{"compound": "HfTa", "space_group": "Pm-3m", "method": "HSEsol", "theoretical band-gap energy [eV]": 0.0}